Q: What does DFT (PBE) give for Al2 Be1 Ni3 in Cmmm, orthorhombic?
A: The V/N is 11 Å³ per atom.